r2SCAN on HSE06 geometries run on 4H-carborundum in P63mc, no. 186, substitutional Mg on the Si site complexed with substitutional Mg on the Si site, 4H polytype, charge -1, spin 3/2, on the hexagonal site of Si and the quasi-cubic site of Si, about C1 symmetry, nucleus: C with 2 Si at 1.80 Å and 2 Mg at 2.07 to 2.09 Å, with the most spin (remark: in a test radical the isotropic part was over 25% off the all-electron value) finished: ¹³C isotropic hyperfine parameter a_iso = 31.3 MHz, b(¹³C) (where A∥ = a + 2b) = 17.7 MHz
PBEsol ΔSCF on r2SCAN+rVV10 geometries run on hydroxylated α-Al2O3(0001), with 15.3 bridging OH per nm², surface O atom (bonded to 2 Al, and to Ti of the adsorbate; level with the adsorbate-free surface's top heavy atom; one of 2 alike) beside the adsorbed product of the step O-H* + O-TiCl3* → (O)2TiCl2* + HCl (earlier: TiCl4 binds at O-H and loses Cl as HCl), coverage 0.73 per nm² (remark: its lab check passed, but had no case like this; the product may have lower forms) finished: binding energy Eb of the oxygen 1s level with respect to the vacuum level of the surface without adsorbates (calibrated to one measured line) = 534.43 eV, oxygen 1s core-electron binding energy shift (ΔCEBE) from the same level in the substrate = 0.08 eV
HSE06 ΔSCF on r2SCAN geometries run on amorphous ternary oxide containing indium and gallium in a mole ratio of 1 to 2, Ga atom (neighbours O at 1.81, 1.84, 1.86 and 1.90 Å; nearest metal In at 2.93 Å; 1.99 Å from the defect) at an O vacancy (charge +2; the missing O was bonded to 1 In and 2 Ga; nearest metals Ga at 1.7 Å, Ga at 2.0 Å, In at 2.5 Å, Ga at 3.0 Å and Ga at 3.0 Å) (remark: not checked against measurements; a learned potential made the glass; without the cell's charged background, about 0.2 eV higher per unit of positive charge) finished: Ga 2p core-level binding energy shift relative to the Ga average in the defect-free film = 0.16 eV
r²SCAN run on an SnS-type monolayer of SiSe, relaxed from a polar start (remark: not checked against measurements; another form is lower than the polar one) finished: lattice constant along the armchair direction = 4.902 Å, lattice constant along the zigzag direction = 3.550 Å, vertical centre-to-centre distance between the highest and lowest atoms = 2.55 Å, in-plane polar displacement of the cations along the armchair (AC) direction = 0.790 Å
HSE06 ΔSCF on r2SCAN+rVV10 geometries run on AlN(10-10) (clean surface), Hf atom (bonded to 4 N, and to 2 N of the surface) of intact adsorbed Hf(NEtMe)4, coverage 0.59 per nm² (remark: not checked against measurements; partly dissociated, with a bond stretched by over 18%; at best metastable, as a reacted form is lower; less sure for a transition metal in a compound) finished: ΔBE(Hf 4f7/2) vs. Hf bonded to 4 N in Hf(NEtMe)4(g) = 1.55 eV
r2SCAN+rVV10 run on BCl3 adsorbed on bare GaP(110), coverage 0.80 per nm², intact (remark: this method missed its lab check) finished: adsorption energy, negative when adsorption is favourable = -1.42 eV
HSE06 on r2SCAN geometries run on orthorhombic Pmc2₁ MgZnO2 with Al at 2.6×10²¹ cm⁻³ on 12.5% of Zn sites, ordered alloy, periodic array of neutral dopants, at the undoped r2SCAN lattice, no spin-orbit coupling (remark: this method missed its lab check) finished: calculated dopant-induced band-gap change ΔEg between host-derived band edges = -0.234 eV
rev-vdW-DF2 run on bare (100)-oriented ZrN surface, ordered monolayer of the carboxylic acid C13H26O2 (R-COOH → RCOO* + ½ H2, R = dodecyl), 3.82 molecules per nm², 2 per cell (remark: this kind of calculation missed its lab check; such changes were mostly too negative) finished: change in work function after coating (Δφ) = 0.14 eV
ωB97M-V//ωB97X-D3(BJ) run on gaseous Zr(OMe)3(NCMe), name: (acetonitrile)trimethoxozirconium (remark: not checked against measurements) finished: EA_adiab = 1.52 eV
r2SCAN+rVV10 run on polar orthorhombic (Pca21) HfO2 with Pr on 18.8% of the cation sites and compensating vacancies on 4.69% of the O sites, stress-free, one quasi-random Hf26Pr6O61 cell (remark: the polar phase is strongly distorted) finished: cell volume divided by the number of cation sites = 34.93 Å^3, mean polar displacement of the anions from their fluorite sites = 0.201 Å
PBEsol run on Si(110) slab with H atoms on the remaining surface sites, band of the Ge-Si stretch of SiH3 bonded to Ge (one mode per cell) at the reacting site after the step Si2H6(g) → SiH3* + SiH3* (at two bonded surface atoms (bare Si and bare Ge)), 1.3 nm² cell (remark: not checked against measurements; the product may have lower forms; less sure, as it couples to atoms that were held; rough, from few k-points) finished: in-plane infrared intensity Ix + Iy per cell = 0.4 km/mol
rev-vdW-DF2 run on β-Si3N4(10-10) with 4.5 NH2 and 4.5 NH per nm², band of the Si-N stretch of NH2 bonded to Hf and Si (mixed with the wag of NH2 bonded to Si; 2 modes per cell) at the reacting site after the step N-H* + Hf(NMe2)4 → N-Hf(NMe2)3* + HNMe2, 1.3 nm² cell (remark: the product may have lower forms) finished: d_avg of the bonds involved in the stretching mode = 1.786 Å
r2SCAN+rVV10 run on Pca2₁ HfO2 with Y on 3.12% and V on 3.12% of the cation sites, stress-free, one quasi-random Hf30YVO64 cell finished: effective coordination number of O = 3.3, mean bond length of oxygen atoms = 2.115 Å
TASK run on N_C defect near the polar-face SiO2/4H-SiC interface, 3.9 Å into the 4H-SiC from interface 1, the Si face, (0001), of 4H-SiC against SiO2 (remark: one site in one model; shallow levels aren't counted) finished: most stable defect charge state at the valence-band edge of 4H-SiC = 1 e, stable charge state for EF at the 4H-SiC conduction band minimum = -1 e
r2SCAN+rVV10 run on single-layer α-In2Se3-structured In2SeTe2 with atomic planes Se/In/Te/In/Te from the bottom up, the polar form is the one with its fourfold metal below, uniform polarization reversal at fixed lattice, starting with the fourfold metal below and sixfold above, s is the path length over all atoms (remark: not checked against measurements; rough, as the gap is nearly or fully closed) finished: electric potential of the vacuum above relative to the vacuum below at s = 5.27 Å = 1.36 V
rev-vdW-DF2 run on CH3CHCH2 adsorbed on Al-terminated D023-ZrAl3(110) finished: ΔE_ZPE,ads = 0.01 eV, Bader charge on the adsorbate (net) = -1.35 e, work function change upon adsorption at one adsorbate per 1.47 nm² = 0.17 eV, top harmonic vibrational frequency of the adsorbed species = 2966 cm^-1
RPBE//r2SCAN+rVV10 run on initially bare m-WO3(001) after substitution of 3.7 O/nm² by 2 Br per O removed, removal of one surface atom as WO2Br2(g), 1.08 nm² cell (remark: not checked against measurements; an upper bound) finished: E_removal (easiest site found, any ligands from the surface) = 0.56 eV
LDA on PBEsol geometries run on cubic Ir (iridium) in Fm-3m, no. 225, Mo randomly substituted for Ir, 2.9 per 100 lattice sites finished: DOS at EF = 0.87 states/(eV atom)
RPBE on rescaled rev-vdW-DF2 geometries run on outward diffusion of S at the Si-terminated tetragonal MoSi2(112) surface, 1.2 S atoms/nm², from its most stable site up to 2.15 Å deep to that on the surface (remark: not checked against measurements; metastable, as a structure with a displaced host atom lies over 1 eV lower; the saddle leads to a state with a displaced host atom; not the effective barrier, as the route passes a lower minimum that would trap the atom) finished: transition-state energy relative to the initial state, excluding zero-point energy = 0.22 eV
r²SCAN run on interstitially incorporated In in amorphous Ru80P20, relaxed from the largest voids, mean over sites (remark: a learned potential made the glass) finished: Bader effective charge of In at its stable site, positive for electron loss = 0.71 e, Bader volume of In at its equilibrium site = 14.5 Å^3, In magnetic moment at the energy minimum = 0 μ_B, relaxed NN distance around In = 2.59 Å
rev-vdW-DF2//r2SCAN+rVV10 run on (110) CuCl, ligand transfer Cl* + Si(CH3)3(NMe2) → NMe2* + SiCl(CH3)3, which hands NMe2 to a top Cu atom (originally bonded to 3 Cl), 1.60 nm² cell (remark: r2SCAN+rVV10 missed its lab check on barriers; the whole slab distorted, so it may not be the real surface) finished: activation energy from the adsorbed state = 1.92 eV, TS energy relative to separated reactants = 1.14 eV, backward barrier from the adsorbed product state = 0.90 eV
HSE06 run on tetragonal Al2SbAs in P-4m2, no. 115, substitutional B on the Al site, an ordered alloy finished: only stable charge state = 0.00 e
PBEsol run on cubic InAs (indium(III) arsenide) in F-43m, no. 216, in uniaxial strain normal to (111), lateral lattice held finished: true axial stress σt under 1.2% tensile strain = 1.19 GPa, true axial stress σt under 3% tensile strain = 2.93 GPa, true axial stress σt under 6% tensile strain = 5.46 GPa, true axial stress σt under 9% tensile strain = 7.53 GPa, true axial stress σt under 12% tensile strain = 9.04 GPa, true axial stress σt under 15% tensile strain = 9.84 GPa
HISS run on In_Si defect near the interface between amorphous SiO2 and the amorphous InGaZnO4 beneath it, 1.4 Å into the amorphous SiO2 from interface 1, at a site bonded to 4 O (remark: one site in one model; the same calculation in HSE06 missed its lab check) finished: (+1/0) charge transition level above the VBM of amorphous InGaZnO4 = 0.71 eV, (0/-1) charge transition level above the VBM of amorphous InGaZnO4 = 0.99 eV
PBEsol ΔSCF on r2SCAN+rVV10 geometries run on bare (111)-oriented copper surface, C atom (bonded to 3 H and S; one of 2 alike) of intact adsorbed Me2S2, coverage 1.14 per nm² (remark: its lab check passed, but had no case like this; at best metastable, as a reacted form is lower) finished: C 1s core-level binding energy relative to EF (calibrated against one experimental peak) = 285.40 eV
HSE06 run on tetragonal HfSiO4 (hafnium orthosilicate) in I41/amd, no. 141, substitutional Y on the Hf site complexed with interstitial H, charge +1, spin 1/2, about C1 symmetry, nucleus: Y with 8 O at 2.14 to 2.63 Å and 1 H at 2.62 Å, part of the defect, 2.63 Å from the atom with the most spin finished: net unpaired spin inside the atomic Voronoi polyhedron = 0.001 electrons, local s-channel spin population (PAW-sphere projection) = -0.001 electrons, PAW-sphere p spin population of the atom = 0.001 electrons, f-orbital spin population in the atom's PAW sphere = 0.001 electrons
PBEsol run on amorphous SiO2 with 4.1 OH per nm², band of the antisymmetric C-H stretch of CH2 bonded to C and Si (mixed with the antisymmetric C-H stretch of CH2 bonded to two C; one mode per cell) at the reacting site after the step O-H* + O-Si(nPr)Cl2* → (O)2Si(nPr)Cl* + HCl (earlier: Si(nPr)Cl3 binds at O-H and loses Cl as HCl), 1.5 nm² cell (remark: not checked against measurements; one small patch, and a learned potential made the glass; the product may have lower forms; rough, from few k-points) finished: in-plane infrared intensity Ix + Iy per cell = 1.6 km/mol
HSE06 run on ZnO (zinc(II) oxide), substitutional As on the O site, net spin 1 μB at charge +2 and 2 μB at charge +1, in a metastable form at charge +2 (remark: one charge is never the lowest (negative U); a lower electronic state was found) finished: (+2/+1) CTL above the VBM = 0.32 eV, (+2/+1) CTL below the CBM = 2.22 eV
PBEsol on HSE06 geometries run on HfZrO4 (hafnium zirconate) in Pc, no. 7, substitutional Al on the Zr site complexed with substitutional Ga on the Hf site, polar orthorhombic phase, Hf and Zr in alternate (001) planes, charge -1, spin 1/2, about C1 symmetry, nucleus: Hf with 7 O at 2.02 to 2.27 Å, 3.23 Å from the atom with the most spin (remark: this charge is never the stable one) finished: net unpaired spin inside the atomic Voronoi polyhedron = -0.002 electrons
binary-encounter-Bethe (BEB) theory on G0W0 levels//ωB97X-D3(BJ) run on gaseous Mo(allyl)(CO), name: (allyl)(carbonyl)molybdenum (remark: not checked against measurements; a ground state's spin is unsure) finished: maximum total EI cross section = 19.6 Å², electron energy at the peak of the ionisation cross section = 69 eV
r²SCAN run on phosphorus-doped ZnSe (F-43m) with a dopant concentration of 3.4×10²⁰ atoms/cm³ (1.56% of the selenium replaced), periodic array of neutral dopants, at the undoped r2SCAN lattice (remark: the same calculation in HSE06 missed its lab check) finished: relative SOC shift of the hole optical mass in the pristine crystal under equivalent rigid-band hole doping = 15 %
r2SCAN ΔSCF on r2SCAN+rVV10 geometries run on bare Ge(100), with buckled dimers (p(2×2)), surface Ge atom (bonded to 3 Ge, and to S of the adsorbate; 0.5 Å below the adsorbate-free surface's top heavy atom) beside the adsorbed product of the step H2S → SH* + H* (H2S dissociates at a bond to H), coverage 0.78 per nm² (remark: its lab check passed, but had no case like this; a 3p hole stands in for the 3d one; the product may have lower forms) finished: binding energy Eb of the germanium 3d5/2 level with respect to the vacuum level of the surface without adsorbates (calibrated to one measured line) = 34.02 eV, germanium 3d5/2 core-electron binding energy shift (ΔCEBE) from the same level in the substrate = 0.22 eV, Ge 3d5/2 initial-state shift vs. the substrate line = 0.07 eV, Ge 3d5/2 final-state shift vs. the substrate line = 0.15 eV